solid Co(C8H5F3NO)3 (C8H5F3NO has SMILES [O-]C(=Cc1ccccn1)C(F)(F)F), molecular solid, P21/c, 4 f.u. per primitive cell | rev-vdW-DF2 (remark: this method missed its lab check on differences between like compounds; this functional's sublimation energies depend on the pseudopotentials) | electronic energy change on sublimation (no vibrational terms): 162.0 kJ mol⁻¹ | ΔH_sub(298 K) estimated as ΔE_static − 2RT: 157.0 kJ mol⁻¹ | negative of the intermolecular contribution to the lattice energy (−U_inter): 175.3 kJ mol⁻¹ | negative of the intramolecular strain energy in the crystal: -13.4 kJ mol⁻¹
AlN (P6₃mc, hexagonal), cleavage along a (101̄0) plane doped with Be at Al sites, wurtzite-type, 1 Be per 4 planar primitive cells (1.62 at./nm²), electrically neutral cell, fracture through the 1.79 Å gap between atomic planes, Al and N in the outermost layer of each face | r²SCAN | largest local moment μ_max in the unrelaxed, widely separated halves: 0.56 μB
slab model of the monoclinic HfO₂ (001) surface (P21/c, free-standing, 6 cation layers), 4 H₂O adsorbed on each surface per 26 Å² cell | HSE06 on r2SCAN+rVV10 geometries (remark: not checked against measurements; some molecules are loosely bound and turn easily; sensitive to the arrangement of H; the k-mesh can miss a band edge) | average bulk-based EA of the two surfaces: 1.81 eV
BeO in the rock-salt structure, stress-free, space group Fm-3m | r2SCAN+rVV10 (remark: not checked against measurements; the rock-salt cell is probably only metastable; the structure is a saddle, not a minimum) | mean bond distance around Be: 1.810 Å | shortest Be–ligand distance: 1.810 Å | Be-site ECoN: 6 | max. Be displacement from ideal site: 0.00 Å | max. O displacement from ideal site: 0.00 Å
N_O accompanied by added F near the interface of an a-SiO₂ layer on a-InGaZnO₄ (model #2), 3.5 Å into the a-InGaZnO₄ from interface 1 | HSE06 (remark: one site in one model; includes a wider rearrangement of the stack; an unsure charge correction; this method missed its lab check) | ε(+4/+3) − E_VBM, a-InGaZnO₄: 1.62 eV
ferroelectric orthorhombic (Pca2_1) HfO₂(111) sandwiched between short-circuited Si-terminated NiSi₂(111) electrodes, single-domain film of 6 cation layers, abrupt interfaces, fluorite NiSi₂ coherently strained to the film, cubic fluorite as the polarization reference | r2SCAN+rVV10 (remark: not checked against measurements; the electrode is strained by up to 6.5%) | out-of-plane polarization ratio P_mid-film/P_bulk: 116 %
H₂ on (1×1)-H/Ru(0001), H at fcc sites, coverage 0.99 × 10¹⁴ cm⁻², molecular state | rev-vdW-DF2 (remark: not checked against measurements) | electronic adsorption energy ΔE_ads, exothermic negative: -0.05 eV
zinc-blende SiGe (F-43m), Zn on Si's site, an ordered alloy, in its lowest form at each charge | r²SCAN (remark: not checked against measurements) | charge-state -2 relaxation volume, Fermi level pinned to the valence band edge: 2.7 Å^3 | defect relaxation volume in charge state -2 at E_F = E_CBM: 8.3 Å^3 | dE_f/dε_∥ ((001) biaxial strain, tension positive, charge state -2, E_F = E_VBM): -18 meV/% | strain derivative of the defect formation energy under uniaxial tension along [110], charge state -2, Fermi level at the VBM: -9 meV/%